Crystal  Symmetry  Case  Method  Result
LiO (dilithium peroxide)  #12  magnesium atom occupying a lithium lattice site, 1 in 24  AM05  theoretical gap between filled and empty levels 0.900 eV
In2Al6AsSb7  #156  tin atom occupying an antimony lattice site (site 6 of 7), 1 in 28  AM05  theoretical gap between filled and empty levels 0.000 eV
Hf4TiS10  #164  neutral sulfur vacancy (site 2 of 5), 45-atom cell  r2SCAN+D3(BJ)  theoretical gap between filled and empty levels 0.030 eV
stibnite Sb2S3  Pnma  Ni substituting for Sb (5-fold site), 1 in 16  HSE06 hybrid DFT  theoretical gap between filled and empty levels 0.605 eV; net spin moment of the cell 1 μB; largest spin moment on one atom 0.899 μB
SbS  #164  silicon atom occupying an antimony lattice site (site 2 of 3), 1 in 24  rVV10  theoretical gap between filled and empty levels 0.000 eV
Ba3PtAs4  #12  -  r2SCAN+rVV10  theoretical gap between filled and empty levels 0.000 eV
beta-lead(IV) oxide  -  bromine atom occupying an oxygen lattice site, 1 in 16  optB86b-vdW  theoretical gap between filled and empty levels 0.000 eV
C  R-3m  P substituting for C (site 1 of 2), 1 in 64  HSE06 hybrid DFT  theoretical gap between filled and empty levels 0.038 eV; net spin moment of the cell 1 μB; largest spin moment on one atom 0.071 μB